rigid-ion Morse (force field) run on SrCaGeO4 (Cmcm) finished: incompressibility = 144 GPa
r²SCAN run on Sr₂PdIn₂Sn₄(101) surface (#139), 11.4 Å film finished: DOS near EF (about ±0.2 eV) = 0.475 states/eV per atom
PBEsol run on Ba₅P₄ (#64), Ge atom occupying a P lattice site (next to 1 P), 1 in 16 finished: calculated maximum gap around the Fermi energy = 0.611 eV, calculated energy gap between occupied and unoccupied states = 0.000 eV
PBEsol run on face-centered cubic Rh, neutral interstitial N atom, 27-atom cell, from the pure elements finished: defect formation enthalpy ΔHf = 1.6 eV
PBEsol run on In₂Ga₅Sb₇ (#119) finished: calculated energy gap between occupied and unoccupied states = 0.000 eV
r²SCAN run on NbV₄Fe₅ (#123) (remark: doubtful) finished: transverse elastic wave velocity in the polycrystal = 3.353 km s⁻¹, Debye temperature (elastic) = 469.1 K
r²SCAN run on Ba2Pd6AuB (R-3m), Co substituting for Pd, 1 in 24 finished: DOS near EF (about ±0.4 eV) = 0.280 states/eV per atom, spin polarisation near the Fermi level = -5.61 %, M_tot per cell = 1.774 Bohr magnetons, maximum spin magnetic moment on a single atom = 1.827 Bohr magnetons
PET-OMat-S (machine-learned potential) run on TlSe-type TlInTe₂(101) surface, 10.8 Å film finished: surface formation energy = 0.3 J m-2
PBEsol run on BaSrZnP₂ (#36) finished: softest optical mode frequency at q = 0 (negative if unstable) = 63.81 1/cm
PET-OMAD-S (machine-learned potential) run on Ti4Rh4As3P (P-43m) finished: transverse elastic wave velocity in the polycrystal = 2.814 km s⁻¹, Debye temperature (elastic) = 371.7 K
HSE06 run on CoPdNi (#156), Au atom occupying a Ni lattice site (site 3 of 4), 25% Au finished: DOS near EF (about ±0.4 eV) = 0.437 states/eV per atom, spin polarisation near the Fermi level = -33.45 %, M_tot per cell = 11.82 Bohr magnetons, maximum spin magnetic moment on a single atom = 2.332 Bohr magnetons
rVV10 run on W₂S₃Se (#7), neutral interstitial W, 48-atom cell, from the pure elements finished: defect formation enthalpy ΔHf = 5.3 eV